## HfZrO4 (P-4m2), -0.5% uniaxial strain along [001]
GW (G0W0@PBE) results
computed bandgap energy: 5.79 eV